HSE06 run on Cd2Hg2ZnSe3S2 (space group Cm), +2% biaxial strain in the (100) plane, other dimensions held finished: ⟨d_NN⟩ = 2.558 angstrom, smallest first-neighbour distance of mercury = 2.592 angstrom, longest Hg bond length in the first coordination shell = 2.710 angstrom
HSE06 run on ScGa₅B₂N₈ (space group #156), on the lattice of ScAl5B2N8 finished: ⟨d_NN⟩ = 1.771 angstrom, mean Ga-site bond distance (CN = 4) = 1.879 angstrom
r²SCAN run on Sc₄Mn₂Fe₂Si₃Ge (space group #6), +3% biaxial strain in the (010) plane, other dimensions held finished: ⟨d_NN⟩ = 2.620 angstrom, smallest first-neighbour distance of germanium = 2.571 angstrom, longest Ge bond length in the first coordination shell = 2.847 angstrom
r²SCAN run on C15 CaPt₂, on the lattice of CaRh2 finished: ⟨d_NN⟩ = 2.809 angstrom, mean Pt-site bond distance (CN = 6) = 2.656 angstrom
PBEsol run on MnBeSe₂ (space group #115), spins 120° spiral finished: ⟨d_NN⟩ = 2.317 angstrom
r²SCAN run on inverse perovskite Ti₃InN, -2.4% uniaxial strain along [001], other dimensions held finished: ⟨d_NN⟩ = 2.240 angstrom, smallest first-neighbour distance of indium = 2.926 angstrom, longest In bond length in the first coordination shell = 2.961 angstrom
r²SCAN run on Ta₅Mn₄Ir (space group #123), +2.4% uniaxial strain along [110], other dimensions held finished: ⟨d_NN⟩ = 2.639 angstrom, smallest first-neighbour distance of iridium = 2.783 angstrom, longest Ir bond length in the first coordination shell = 3.250 angstrom
r2SCAN+D3(BJ) run on ZrSPo (space group #62), +3% uniaxial strain along [100], other dimensions held finished: ⟨d_NN⟩ = 2.703 angstrom, smallest first-neighbour distance of zirconium = 2.544 angstrom, longest Zr bond length in the first coordination shell = 2.564 angstrom